Calculated properties

## Si(100)-(2×1):H with one H per dimer atom versus amorphous SiO2 with 4.1 OH nm⁻², initial uptake of (cyclopentadienyl)trimethoxohafnium with no inhibitor, P_prec = 10 Pa
transition-state theory on rev-vdW-DF2//r2SCAN+rVV10 (no better than guessing on published processes) results
remark: this method missed its lab check on sticking probabilities; first steps on ideal surfaces, not a film's selectivity; one patch of a glass that a learned potential made; the limits are for a further step that takes 1 s or no time; the slab has a lower form; this approach missed its lab check on selectivity
lower limit of log10 of the uptake rate on H-terminated Si over that on SiO2 (150 °C): -16.6
lower limit of log10 of the uptake rate on H-terminated Si over that on SiO2 (250 °C): -14.6
lower limit of log10 of the uptake rate on H-terminated Si over that on SiO2 (350 °C): -12.2
upper limit of log10 of the uptake rate on H-terminated Si over that on SiO2 (150 °C): -10.8
upper limit of log10 of the uptake rate on H-terminated Si over that on SiO2 (250 °C): -10.0
upper limit of log10 of the uptake rate on H-terminated Si over that on SiO2 (350 °C): -8.3

## a free-standing (110) film of 4 cation layers cut from tetragonal (P42/nmc) HfO2, indexed on a 3.6 × 3.6 × 5.2 Å cell, with 2 H2O taken up on each face per 26 Å² cell
LDA on r2SCAN+rVV10 geometries results
remark: not checked against measurements
energy relative to the bulk monoclinic (P21/c) phase and free H2O at 0 K: -159.2 meV per cation
energy of the crystal that it was cut from relative to the bulk monoclinic (P21/c) phase: 114.6 meV per cation